1. bare NiSi (010) substrate (Pnma axes, b < a, c), surface Ni atom (bonded to 6 Si, and to Ru of the adsorbate; 1.2 Å below the adsorbate-free surface's top heavy atom) beside intact adsorbed RuO4, coverage = 0.89/nm2: r2SCAN ΔSCF on r2SCAN+rVV10 geometries (remark: its lab check passed, but had no case like this; the thin slab distorts; the surface is metastable, as it has a lower form; partly dissociated, with a bond stretched by over 18%; its calibration, in a metal, may not carry over; at best metastable, as a reacted form is lower) E$_B$(Ni 2p3/2) (E$_F$ = 0, calibrated to one experimental line) 853.21 eV
2. clean (110) surface of NiAl, surface Ni atom (bonded to 6 Al and 4 Ni, and to S of the adsorbate; 0.1 Å above the adsorbate-free surface's top heavy atom) beside intact adsorbed H2S, coverage = 1.08/nm2: RPBE ΔSCF on r2SCAN+rVV10 geometries (remark: its lab check passed, but had no case like this) E$_B$(Ni 2p3/2) (E$_F$ = 0, calibrated to one experimental line) 852.76 eV, XPS chemical shift of Ni 2p3/2 from the substrate component -0.11 eV